DFT results

According to one-shot HSE06 on r²SCAN+rVV10 orbitals and geometries, a freestanding (101)-oriented Hf0.5Zr0.5O2 thin film 8 cation layers thick, cut from the ferroelectric orthorhombic Pca2_1 phase (polar along c, Hf and Zr ordered in alternate layers, positive face with 4 adsorbed H2O minus 1 H⁺, negative face with 4 adsorbed H2O plus 1 H⁺, all per 37 Å²) (remark: not checked against measurements; the bare film is only metastable) has a ΔE per cell for H2O uptake by the bare film (ΔE < 0 is favorable) of -9.581 eV. At the rev-vdW-DF2 level, the reaction Rh(C2H4)2(Cp)* → Rh(C2H4)(Cp)* + C2H4* on Rh(100) (remark: this method missed its lab check; an earlier saddle may be higher) shows a transition-state energy referenced to the vapor-phase reactant of -3.38 eV.